Measurements on MnI2 (hexagonal, P-3m1) at ambient pressure find an ordered moment of 4.6 μB (for Mn, neutron diffraction). When CdI2-type MnI2 (P = 4 GPa) is calculated with DFT (LDA) (remark: not the ground state), the maximum spin magnetic moment on a single atom is 4.331 Bohr magnetons.
We ran rev-vdW-DF2 on MgCuO2 (Amm2) and found that its formation enthalpy is -1.6 eV atom⁻¹.